{"compound": "Ba2ZrPbO6", "space_group": "P4/mmm", "system": "As substituting for O (next to 2 Pb), 1 in 24", "method": "PBE", "total spin moment ms of the cell [μB]": 1, "highest spin moment of any atom [μB]": 0.303}
{"compound": "Ti3S5Se", "space_group": "P3m1", "system": "Cl substituting for S (site 2 of 5), 1 in 20", "method": "LDA", "density of states within about 0.4 eV of the Fermi energy [states/eV per atom]": 0.301}
{"compound": "K2PtC2", "system": "(11-20) film, about 10 Å thick (on the ordered crystal's own axes)", "method": "PBEsol", "ionization potential [eV]": 2.3}
{"compound": "Sn3STe2", "space_group": "P-3m1, trigonal", "system": "(10-10) slab, 15.0 Å film", "method": "HSE03", "remark": "doubtful: the step to a band edge, which was taken from another method's bands, may not hold here", "CBM depth below vacuum [eV]": 4.2}
{"compound": "In2YAl3N6", "space_group": "Cm, monoclinic", "method": "HSE06", "computed Eg [eV]": 2.7}
{"compound": "LiBC5", "space_group": "Amm2, orthorhombic", "system": "(010) slab, 11.5 Å film", "method": "PBEsol", "computed Eg [eV]": 0.2}
{"compound": "NiCuSe2S2", "space_group": "P2/m, monoclinic", "method": "PBEsol", "volume [Å^3/atom]": 17}
{"compound": "alpha-Pt2Si", "system": "(100) slab, 9.9 Å film", "method": "WC", "workfunction [eV]": 5.2, "measured": "Pt2Si (I4/mmm): work function 5.6 eV"}
{"compound": "GaTe", "system": "Sb substituting for Te in a sheet, 1 in 18", "method": "AM05", "remark": "doubtful", "workfunction [eV]": 4.8}
{"compound": "ordered In0.4Al0.6As", "space_group": "Cm, monoclinic", "system": "neutral In vacancy (site 2 of 2), 30-atom cell, from the pure elements", "method": "PET-OMat-S+D3(BJ) (machine-learned potential)", "ΔEf [eV]": 2.8}
{"compound": "TiIrSi2", "space_group": "Pmc2_1, orthorhombic", "system": "(010) slab, 9.3 Å film", "method": "optB88-vdW", "workfunction [eV]": 5.0}
{"compound": "γ-InSe", "system": "Zn substituting for In (site 1 of 2), 1 in 14", "method": "PBE+D3(BJ)", "remark": "doubtful", "substitution energy [eV]": 0.5}
{"compound": "CoAgCu2Al6", "space_group": "P3m1, trigonal", "method": "TPSS", "density of states within about 0.4 eV of the Fermi energy [states/eV per atom]": 0.223}
{"compound": "Sc2O2Se", "space_group": "I4/mmm", "method": "PBEsol0", "computed Eg [eV]": 2.6}
{"compound": "YTaSi2", "space_group": "Pmc21", "method": "r2SCAN", "density of states within about 0.4 eV of the Fermi energy [states/eV per atom]": 0.301}
{"compound": "TiAu4", "space_group": "I4/m, tetragonal", "system": "(110) slab, 9.1 Å film", "method": "SevenNet-0 (machine-learned potential)", "specific surface energy [J m⁻²]": 0.7}
{"compound": "CsCl-type CoAl", "system": "(110) slab, 9.9 Å film", "method": "LDA", "density of states within about 0.2 eV of the Fermi energy [states/eV per atom]": 0.555}
{"compound": "Rb2SnO2", "space_group": "P2_12_12_1, orthorhombic", "system": "neutral O vacancy (4-fold site), 40-atom cell, from the pure elements", "method": "PBE", "ΔEf [eV]": 3.8}
{"compound": "beta-BaZn2As2", "system": "(101) slab, 7.8 Å film", "method": "PBEsol", "⟨dNN⟩ [Å]": 2.635, "film thickness t from the outermost nuclear positions [Å]": 6.752, "shortest nearest-neighbor distance [Å]": 2.408}
{"compound": "ordered Hg0.5Zn0.5Se", "space_group": "R3m, rhombohedral", "system": "In substituting for Hg, under -1% of biaxial strain in the (0001) plane ({111} on the underlying cubic axes), 1 in 7", "method": "PW91", "remark": "doubtful", "substitution energy [eV]": -0.1}
{"compound": "ZnSiN2", "space_group": "P3m1, trigonal", "system": "neutral N vacancy (next to 3 Si and 1 Zn), 36-atom cell", "method": "LDA", "computed largest energy gap near the Fermi level [eV]": 0.515, "computed energy separation between the highest filled and lowest empty states [eV]": 0.000}
{"compound": "BiSbGa2Te6", "space_group": "Pm, monoclinic", "system": "2D slab, 2 layers", "method": "HSE06@PBE", "computed direct gap Eg,dir [eV]": 0.709}
{"compound": "Ca2MnFeSi2", "space_group": "P-4m2, tetragonal", "method": "PBEsol", "lattice parameter a [Å]": 3.873, "length of lattice vector c [Å]": 7.492}
{"compound": "PtNiGeSi", "space_group": "Pmc2_1, orthorhombic", "system": "(010) slab, 11.8 Å film", "method": "PW91", "workfunction [eV]": 4.7}
{"compound": "HfTeS2", "space_group": "P2_1/m, monoclinic", "method": "RPBE", "remark": "doubtful: the k-mesh, or the interpolation on it, may be too coarse", "density of states within about 0.2 eV of the Fermi energy [states/eV per atom]": 0.064}
{"compound": "MgZn2Se3", "space_group": "Imm2, orthorhombic", "system": "(010) slab, 6.1 Å film", "method": "r2SCAN", "specific surface energy [J m⁻²]": 0.4}
{"compound": "Ti3CN2", "space_group": "P-3m1, trigonal", "method": "PBE", "density of states within about 0.4 eV of the Fermi energy [states/eV per atom]": 0.363}
{"compound": "GaAlO3", "space_group": "R3c, rhombohedral", "method": "PBE", "formation enthalpy [eV/atom]": -2.4}
{"compound": "B1 VC", "system": "(001) slab, 4.1 Å film", "method": "PBEsol", "density of states within about 0.2 eV of the Fermi energy [states/eV per atom]": 0.500}
{"compound": "SrLa", "space_group": "P-6m2, hexagonal", "system": "(11-20) slab, 15.4 Å film", "method": "optB88-vdW", "computed Eg [eV]": 0.0}
{"compound": "ordered Hf0.75Zr0.25S1.25Se0.75", "space_group": "Cm, monoclinic", "system": "neutral Zr-on-Hf antisite defect (next to 5 S and 1 Se), 24-atom cell, from the pure elements", "method": "PBE+D3(BJ)", "ΔEf [eV]": 0.0}
{"compound": "rock-salt InN", "space_group": "Fm-3m, cubic", "system": "neutral O in an interstitial position, 32-atom cell", "method": "PBEsol", "density of states within about 0.4 eV of the Fermi energy [states/eV per atom]": 0.017}